Computed values

r²SCAN predicts that PtMoTe<sub>4</sub> (space group P-6m2, No. 187) has a computed band gap of 0.00 eV.

WC gives YScN<sub>2</sub> (space group P4/mmm, No. 123) (remark: without LO-TO splitting) a highest zone-center phonon of 526 cm⁻¹.

GGA-PBE predicts that Au<sub>2</sub>BiAsO<sub>8</sub> (space group C2, No. 5) has a volume of 17.3 Å³ per atom.

TPSS predicts that YGaO<sub>3</sub> (space group C2/m, No. 12) (remark: doubtful: it includes the strain energy of another functional's geometry) has a formation energy of -2.67 eV per atom.

WC gives Au7Cu3 (space group C2) (+3% biaxial strain in the (100) plane) (remark: doubtful: the k-mesh, or the interpolation on it, may be too coarse) a density of states within about 0.2 eV of the Fermi level of 0.353 states/eV per atom.

GFN1-xTB (tight binding) gives SnSi4C5 (space group R3m) a volume of 11.7 Å³ per atom.

optB86b-vdW gives TaNbSi<sub>2</sub> (space group R-3m, No. 166) a density of states within about 0.2 eV of the Fermi level of 0.644 states/eV per atom and a mean Fermi velocity of 4.848 10⁵ m/s.

r²SCAN gives a sheet of BiInSb2Te6 (remark: doubtful) an electron affinity of 4.54 eV.